DFT results

## TlScO₂ [Pmmn, #59]
r²SCAN results
formation energy: -2.62 eV/atom

## Th4Be3C5 [Pmm2]
vdW-DF3-opt2 results
formation energy: -0.29 eV/atom

## YbNi4Si [Cmmm]
PBE results
formation energy: -0.50 eV/atom

## CuS [R3̄m, #166]
r2SCAN+rVV10 results
formation energy: -0.18 eV/atom
experimental value: CuS (covellite, P63/mmc): formation enthalpy = -53.1 kJ/mol (298.15 K)

## LiAlSn₂As₄ [Pc, #7]
r²SCAN results
formation energy: -0.35 eV/atom

## NH₄GaBr₄ [Pnma, #62]
r²SCAN results
formation energy: -0.76 eV/atom

## PdO₂ [R3̄m, #166]
PBE results
formation energy: -0.36 eV/atom

## Bi₂InAlS₅ [P3m1, #156]
optB86b-vdW results
formation energy: -0.53 eV/atom